1. interfacial Hf in the Rh(111)/Ti-TiN(111) coincidence interface (Ti-terminated TiN), lowest-energy site, one solute atom per 1.00 nm², 16:13 surface unit cell match, twist angle 13.9°, TiN strain -0.4% and -0.4%: r2SCAN (remark: an idealized interface, with no sites tried inside the TiN) shortest Hf-Rh distance from the solute 2.69 Å, Bader charge of the Hf solute 1.76 e, Hirshfeld-partitioned magnetic moment of solute Hf 0.00 Bohr magnetons, site volume of the Hf solute from Voronoi tessellation 14.4 Å^3